Simulation summary

## LuZnBe(PO4)F4 in I-4m2
DFT-r2SCAN results
energy of formation: -3.11 eV per atom

## AgVOF4 in P2_1/c
DFT-r2SCAN results
shear modulus: 12 GPa
Young's modulus: 31 GPa

## HfFeAl in Imma
DFT-r2SCAN results
largest atomic moment: 2.31 μB
magnetisation: 0.35 T
size of the spin polarisation at Fermi level: 11 %
lead of parallel spins over the best other order: 53 meV per magnetic atom

## Ta19Nb4Pb2 in P4/mmm
DFT-r2SCAN results
shear modulus: 50 GPa
Young's modulus: 136 GPa

## Ca4Bi9CdSbO30 (0001) in P312
HSE06, as a correction to r²SCAN+rVV10 results
ionisation energy by HSE06: 8.93 eV
electron affinity by HSE06 at the most stable face: 6.55 eV

## MgBe3Se3S in Pm
r²SCAN+rVV10 results
volume: 18.4 Å³ per atom

## CsHf4O7N in C2/c, ion: Cs, by: vacancy, directions: 1
a search for hops corrected in HSE06 (with a learned potential, which alone relaxed some or all structures) results
migration barrier for Cs by vacancies along the easiest path, by HSE06: 0.16 eV

## W2TeS3 in P3m1, (11-20) surface
DFT-r2SCAN results
surface energy: 1.51 J/m²

## MoHg7P13 in P-3
DFT-r2SCAN results
volume: 23.0 Å³ per atom

## LuHfN2 (10-14) in R-3m
DFT-PBEsol results
work function: 2.03 eV

## PdSi9 in P-3m1
DFT-r2SCAN results
volume: 19.3 Å³ per atom

## KHf5Se8 (20-1) in C2/m
DFT-r2SCAN results
work function: 2.86 eV

## lithium tantalate in Pnma
DFT-r2SCAN results
net moment: 0.00 μB per atom

## YPtPb in P-62m
DFT-PBEsol results
bulk modulus: 107 GPa

## BeThO3 (221) in Pm-3m
DFT-r2SCAN results
surface energy: 0.79 J/m²

## Cs2Pd3RhTe6 in R-3m
r²SCAN+rVV10 results
density: 6.25 g/cm³
energy above competing phases: 63 meV/atom
cohesive energy: 3.60 eV/atom
states at Fermi level: 0.35 per eV per atom